First-principles data

We ran r2SCAN+rVV10 on one Ne atom in non-crystalline Si2N2O (lowest-energy solute site in one amorphous cell, centred 3.19 Å from the nearest atom of the solute-free host, minimum solute–host separation r(Ne–O) = 3.19 Å) (remark: not checked against measurements; a learned potential made the glass) and found that its energy of solution from the gas phase (negative if energetically favourable) is -0.19 eV and its solution-energy zero-point correction ΔE_ZPE is 0.01 eV.
We ran ωB97M-V//ωB97X-D3(BJ) on the gas-phase unimolecular decomposition of the Rh(CO)(N2) cation to the Rh(CO) cation and neutral N2 (remark: not checked against measurements) and found that its dissociation energy D_0 is 0.88 eV.
We ran ωB97M-V//ωB97X-D3(BJ) on the gas-phase dissociation Ta(O)Me → TaMe + O (remark: not checked against measurements; spin-contaminated) and found that its bond dissociation energy (BDE) at 0 K is 7.81 eV.
When the reaction HfCp2Me2 → Hf(C5H5)2Me* + Me* (HfCp2Me2 = bis(cyclopentadienyl)dimethylhafnium) at a full inhibitor layer of (dimethylamino)trimethylsilane (bound by SiMe3(NMe2) → SiC5H14N* + ½ H2; 2.0 per nm²) on clean W(110) (in-plane cell area 1.48 nm², pressure of the gas 10 Pa) is calculated with transition-state theory on rev-vdW-DF2//r2SCAN+rVV10 (remark: not checked against measurements; a product has no bond to the surface, and might desorb; the inhibitors move aside, over an unknown barrier; with estimated vibrations), the log10 of the back-reaction rate constant in s⁻¹ at 250 °C is 0.9.